Simulation summary

Task: estimate the transition-state theory on optB88-vdW//r2SCAN+rVV10 result for the reaction Ru(tmm)(CO)3 → Ru(tmm)(CO)2* + CO (Ru(tmm)(CO)3 = tricarbonyl(trimethylenemethane)ruthenium) on amorphous SiO2 with 4.1 OH per nm² (1.45 nm² cell, gas at 10 Pa) (remark: r2SCAN+rVV10 missed its lab check on sticking probabilities; one patch of a glass that a learned potential made; the adsorbed and transition states count from slightly different forms of the surface; the saddle may be that of another motion; the slab has a lower form; with estimated vibrations).
Answer: log k (base 10, k in s⁻¹) for the surface reaction from the adsorbed state at 250 °C -4.5

Q: What does transition-state theory on optB88-vdW//r2SCAN+rVV10 give for the reaction [C5H14NSi]* + Zr(NMe2)4 → NMe2* + [C5H14NSi]Zr(NMe2)3* (Zr(NMe2)4 = tetrakis(dimethylamido)zirconium) at a full inhibitor layer of (dimethylamino)trimethylsilane (bound by SiMe3(NMe2) → SiC5H14N* + ½ H2; 2.0 per nm²) on W (110), bare (cell footprint 1.48 nm², gas pressure set to 10 Pa) (remark: not checked against measurements; with estimated vibrations)?
A: The log k (base 10, k in s⁻¹) for the surface reaction from the adsorbed state at 250 °C is -12.6.

Task: estimate the transition-state theory on optB88-vdW//r2SCAN+rVV10 result for the reaction [C2H3O2]* + Hf(NMe2)4 → NMe2* + [C2H3O2]Hf(NMe2)3* (Hf(NMe2)4 = tetrakis(dimethylamido)hafnium) at a full inhibitor layer of acetic acid (bound by AcOH → C2H3O2* + ½ H2; 7.6 per nm²) on Ru (0001), bare (cell footprint 1.57 nm², gas pressure set to 10 Pa) (remark: not checked against measurements; from a constrained structure, not a true saddle; its electronic state is in doubt; with estimated vibrations).
Answer: log k (base 10, k in s⁻¹) for the surface reaction from the adsorbed state at 250 °C -40.6

Task: estimate the transition-state theory on optB88-vdW//r2SCAN+rVV10 result for the reaction N-H* + HfCp2Cl2 → N-Hf(C5H5)2Cl* + HCl (HfCp2Cl2 = dichlorobis(cyclopentadienyl)hafnium) at a full inhibitor layer of acetic acid (bound by AcOH + NH2* → C2H3O2* + NH3; 4.3 per nm²), less one molecule per cell, on amorphous Si3N4 with 4.3×10¹⁴ cm⁻² NH2 and 4.3×10¹⁴ cm⁻² NH (cell footprint 1.16 nm², gas pressure set to 10 Pa) (remark: not checked against measurements; its edge-sharing tetrahedra may be unusually reactive; one patch of a glass that a learned potential made; the slab has a lower form; with estimated vibrations).
Answer: log k (base 10, k in s⁻¹) for the surface reaction from the adsorbed state at 250 °C -17.2

Task: estimate the transition-state theory on optB88-vdW//r2SCAN+rVV10 result for the reaction Si(nPr)Cl3 → SiC3H7Cl2* + Cl* (Si(nPr)Cl3 = trichloro(propyl)silane) on amorphous Al2O3 with 7.2 OH per nm² (1.11 nm² cell, gas at 10 Pa) (remark: r2SCAN+rVV10 missed its lab check on sticking probabilities; includes a surface proton's move; one patch of a glass that a learned potential made; the slab has a lower form; with estimated vibrations).
Answer: log k (base 10, k in s⁻¹) for the surface reaction from the adsorbed state at 250 °C 9.3

Q: What does transition-state theory on rev-vdW-DF2//r2SCAN+rVV10 give for the reaction BuNH2 → C4H10N* + H* (by N-H scission; BuNH2 = butylamine) on amorphous HfO2 with 6.7 OH per nm² (1.19 nm² cell, gas at 10 Pa) (remark: this method missed its lab check on sticking probabilities; a lower path may exist; one patch of a glass that a learned potential made; with estimated vibrations)?
A: The log k (base 10, k in s⁻¹) for the surface reaction from the adsorbed state at 250 °C is 1.9.